First-principles data

[DFT (PBE)] Ag2Cu2Ni8Sb3Sn (space group I4/mmm, #139) (remark: doubtful: it includes the strain energy of another functional's geometry): energy relative to the composition-weighted average of Ni4AgCuSn2 and Ni4AgCuSb2 in their P4/mmm forms = 1.255 meV atom⁻¹